First-principles data

Q: What does DFT (r2SCAN) give for Zr7B10S2 (P-3m1)?
A: The bulk modulus B is 216 GPa.

Task: estimate the DFT (r2SCAN) result for rhombohedral In₃CdAsSe₄ (R3m).
Answer: high-frequency dielectric constant 6.75

Q: What does DFT (r2SCAN) give for CsHf3Bi5 (P6/mmm)?
A: The density is 9.25 g/cm3, the signed distance to the hull of all other phases (positive above) is -35 meV per atom, the atomization energy per atom is 3.79 eV/atom and the N(E_F) is 0.47 per eV per atom.

Task: estimate the r2SCAN, without spin-orbit coupling, over all directions result for orthorhombic Ta₇HfSbTeO₂₅ (Amm2).
Answer: electron effective mass m* 0.56 m_e

Q: What does hybrid DFT (HSE06) give for K2Ca6Si4O15 (P2/c)?
A: The computed energy gap is 6.7 eV.

Q: What does DFT (PBEsol) give for cubic ZnSc₃O(111) (Pm-3m)?
A: The electron work function is 4.1 eV.

Q: What does DFT (PBEsol) give for Ru2Ir2BeSi2 (Pnma)?
A: The density is 12.60 g/cm3, the signed distance to the hull of all other phases (positive above) is 31 meV per atom and the N(E_F) is 0.38 per eV per atom.

Q: What does strained cells' stresses (r2SCAN) give for SnGeTe2 (R3m) (temperature: 600, bands: hse06, carriers: electrons, doping: 19)?
A: The P-wave modulus (AMSET input) is 57 GPa.

Task: estimate the DFT (PBEsol) result for hexagonal TaCrN₂(10-10) (P6₃/mmc).
Answer: electron work function 4.7 eV

Task: estimate the DFT (r2SCAN) result for the (100) surface of cubic Mg₂SiO₄ (magnesium orthosilicate) (Fd-3m).
Answer: surface energy per unit area 1.6 J m-2

Task: estimate the hybrid DFT (HSE06) result for trigonal SrAlGeO₆B (P-3).
Answer: computed energy gap 5.7 eV

Q: What does r2SCAN+rVV10 give for monoclinic Mo₃Hg₈O₁₃ (P2/c)?
A: The heat of formation is -1.2 eV/atom.

Q: What does DFT (r2SCAN) give for monoclinic HfMg₄S₆ (C2/m)?
A: The heat of formation is -1.7 eV/atom.

Q: What does DFT (r2SCAN) give for triclinic Mo₃WBi₁₂Te₂O₃₆ (P1)?
A: The heat of formation is -1.6 eV/atom.

Q: What does DFT (r2SCAN) give for the (102) surface of Te5Se (P2/c)?
A: The surface energy per unit area is 0.1 J m-2.

Q: What does HSE06 with spin-orbit coupling where it matters, averaged at 300 K give for trigonal ThLi₂As₂ (P-3m1)?
A: The avg. m_h* at the HSE06 level is 0.48 m_e.